Compound; Space group; Case; Functional; Remark; Result
C12H10MgO5S; C2/c, no. 15; (11-1) surface, top layer H (out of CH3), then H, a half-occupied layer of H, C, O, CO, CH2 (out of CH3) and MgH3, from the bulk band edges; HSE06; -; electron affinity 1.42 eV
Ca6Bi2AsP; P21/c, no. 14; Pr dopant on a Ca site (Pr_Ca), reduced coordinates (0.25, 0.69, 0.05), position 4e; r2SCAN+rVV10 with HSE06 band edges; further charges may be stable; "unpaired electrons outside 4f shells (charge +1) 0.00; unpaired electrons outside 4f shells (charge 0) 1"
α-platinum(IV) oxide; P63mc, no. 186; H interstitial (H_i); r2SCAN+rVV10 with HSE06 band edges; -; "unpaired electrons (charge +1) 0.00; unpaired electrons (charge 0) 1; unpaired electrons (charge -1) 0.00"
BaSrLaBiO6; P-1, no. 2; (1-12) surface, top layer O, then 2 O and O; r2SCAN; -; outer atoms move out from slab middle (O) -0.58 Å
C2H6KN4O4P; Fdd2; (010) surface, ending in H (out of NH) over NH (out of NH2), CO, O, H (out of NH2), NH, KP, N (out of NH) and NH2, from the bulk band edges; r2SCAN+rVV10; -; electron affinity 0.13 eV
wurtzite-derived beryllium silicon nitride; -; interstitial Be diffusion, ion charge: 2, path: the easiest that leads in all three directions; r2SCAN on a learned potential's paths; -; migration barrier in all three directions 0.41 eV
ZnWN2; P63/mmc, no. 194; N on the W site (N_W); r2SCAN with HSE06 band edges; -; "transition level above valence band (0/-1) 0.01 eV; transition level below conduction band (0/-1) 0.95 eV; transition level above valence band (-1/-2) 0.10 eV; transition level below conduction band (-1/-2) 0.86 eV; transition level above valence band (-2/-3) 0.45 eV; transition level below conduction band (-2/-3) 0.51 eV"
orthorhombic perovskite monostrontium ruthenate; -; scandium dissolved at low concentration; r2SCAN; it replaces Ru; "heat of solution at saturation -0.05 eV; change of volume 4.7 Å³ per solute atom"
SrPb2O2Cl2; C2/m, no. 12; -; r2SCAN+rVV10; -; "layer electron affinity 2.90 eV; layer thickness between outermost nuclei 3.91 Å; layer spacing in the crystal 6.39 Å; shortest contact between layers 3.58 Å"
ScSiSe3; R-3, no. 148; Se vacancy defect (Vac_Se); r2SCAN+rVV10 with HSE06 band edges; -; emission width at 300 K (electron capture at charge +1) 0.46 eV
Sb2S6O21; P-1, no. 2; Te dopant on a Sb site (Te_Sb), 2i site at (0.24, 0.08, 0.74); HSE06; further charges may be stable; "transition level above valence band (+1/-1) 3.19 eV; transition level below conduction band (+1/-1) 2.78 eV"
La6IrO12; R-3, no. 148; (10-11) surface, top layer O, then LaO; r2SCAN; -; surface energy 1.16 J/m²